Simulation summary

With DFT (PBEsol), we obtain for the (100) face of Ga2Pd6Sc (C2/m, No. 12) (7.6 Å film) a surface energy γ of 1.56 J m-2. With HISS, we obtain for the (11-20) face of InSc2Se (R-3m, No. 166) (5.4 Å film) (remark: doubtful: it includes the strain energy of another functional's geometry) a surface energy γ of 1.08 J m-2. With HISS, we obtain for the (110) face of LuZn2 (Imma, No. 74) (7.3 Å film) (remark: doubtful: it includes the strain energy of another functional's geometry) a surface energy γ of 1.52 J m-2. Calculations on the (11-20) face of CdS2Sn (P6_3mc, No. 186) (9.9 Å film) with DFT-LDA (remark: doubtful: it includes the strain energy of another functional's geometry) yield a surface energy γ of 0.37 J m-2. Calculations on the (001) face of NiSSe (P2_13, No. 198) (14.2 Å film) with optB86b-vdW (remark: doubtful: it includes the strain energy of another functional's geometry) yield a surface energy γ of 0.57 J m-2. With r2SCAN+rVV10, we obtain for the (110) face of MnTa4 (I4/m, No. 87) (10.2 Å film) a surface energy γ of 3.17 J m-2. With PET-OMat-S (machine-learned potential), we obtain for the (11-20) face of Li2MgN2Zn (R3m, No. 160) (3.5 Å film) a surface energy γ of 0.94 J m-2. With r2SCAN+rVV10, we obtain for the (10-10) face of Br6Ca2Pb (P-31m, No. 162) (18.9 Å film) a surface energy γ of 0.45 J m-2. With DFT (PBEsol), we obtain for the (110) surface of BeO (F-43m) (5.4 Å film) a surface energy γ of 1.61 J m-2. Calculations on the (100) face of AlBaCuSi2 (I-4m2, No. 119) (4.3 Å film) with PET-MAD-S 1.6 (machine-learned potential) yield a surface energy γ of 0.84 J m-2. Calculations on the (11-20) face of CePPd (P6_3/mmc, No. 194) (8.3 Å film) with PET-OMat-S (machine-learned potential) yield a surface energy γ of 1.12 J m-2. With DFT (PBEsol), we obtain for the (100) surface of ScPd4Au3 (I4/mmm) (8.2 Å film) a surface energy γ of 1.61 J m-2. Calculations on the (110) face of BaZn2 (Imma, No. 74) (6.3 Å film) with HSE06 hybrid DFT (remark: doubtful: it includes the strain energy of another functional's geometry) yield a surface energy γ of 0.59 J m-2. With HSE12s, we obtain for the (001) face of Cu2Ge3Sr3 (Cmcm, No. 63) (7.9 Å film) (remark: doubtful: it includes the strain energy of another functional's geometry) a surface energy γ of 1.06 J m-2. Calculations on the (11-20) face of Al2CNTa4 (P-3m1, No. 164) (6.0 Å film) with SevenNet-0 (machine-learned potential) yield a surface energy γ of 2.18 J m-2. With HSE06 hybrid DFT, we obtain for the (110) surface of MgCuP (F-43m) (4.1 Å film) a surface energy γ of 0.72 J m-2. Calculations on the (001) face of C3Ti2W2 (C2/m, No. 12) (15.4 Å film) with HISS (remark: doubtful: it includes the strain energy of another functional's geometry) yield a surface energy γ of 2.98 J m-2. With PET-OMAD-S (machine-learned potential), we obtain for the (100) surface of Mg2Au2Ag3 (C2/m) (4.4 Å film) a surface energy γ of 1.19 J m-2. Calculations on the (010) face of AlGa2P2Sb (Cm, No. 8) (6.0 Å film) with DFT (PBEsol) yield a surface energy γ of 0.79 J m-2. Calculations on the (11-20) face of AsHfPZr (R3m, No. 160) (5.5 Å film) with DFT-LDA (remark: doubtful: it includes the strain energy of another functional's geometry) yield a surface energy γ of 2.06 J m-2. Calculations on the (101) face of CoHf5Ru4 (P4/mmm, No. 123) (12.5 Å film) with DFT (PBEsol) yield a surface energy γ of 2.89 J m-2. Calculations on the (110) surface of ScTi4Rh5 (P4/mmm) (8.4 Å film) with HSE12s (remark: doubtful: it includes the strain energy of another functional's geometry) yield a surface energy γ of 1.85 J m-2. Calculations on the (100) face of Au4In (I4/m, No. 87) (9.9 Å film) with PET-OMat-S (machine-learned potential) yield a surface energy γ of 0.71 J m-2. Calculations on the (100) face of MgN2Zr (Pnma, No. 62) (9.6 Å film) with TM (remark: doubtful: it includes the strain energy of another functional's geometry) yield a surface energy γ of 1.58 J m-2. Calculations on the (110) face of AlCu4Y5 (P4/mmm, No. 123) (9.7 Å film) with PET-OMat-S (machine-learned potential) yield a surface energy γ of 0.89 J m-2. Calculations on the (110) face of Al2CrIr (Fm-3m, No. 225) (4.2 Å film) with BEEF-vdW (remark: doubtful: it includes the strain energy of another functional's geometry) yield a surface energy γ of 1.88 J m-2. With HSE06 hybrid DFT, we obtain for the (100) face of CaPZr (P4/nmm, No. 129) (18.5 Å film) (remark: doubtful: it includes the strain energy of another functional's geometry) a surface energy γ of 1.24 J m-2. Calculations on the (110) face of MoTa (P4mm, No. 99) (4.5 Å film) with HSE06 hybrid DFT (remark: doubtful: it includes the strain energy of another functional's geometry) yield a surface energy γ of 3.05 J m-2. With DFT (PBEsol), we obtain for the (11-20) face of Ge3Se2Sn2Te3 (R3m, No. 160) (8.3 Å film) a surface energy γ of 0.30 J m-2. Calculations on the (100) face of Cs2SbTl (Imm2, No. 44) (9.2 Å film) with HSE06 hybrid DFT yield a surface energy γ of 0.17 J m-2. Calculations on the (110) surface of Ti2Nb3N5 (I4/mmm) (4.3 Å film) with HSE06 hybrid DFT (remark: doubtful: it includes the strain energy of another functional's geometry) yield a surface energy γ of 1.29 J m-2. With PET-OMAD-S (machine-learned potential), we obtain for the (11-20) face of C4VWZr2 (R3m, No. 160) (6.3 Å film) a surface energy γ of 3.06 J m-2.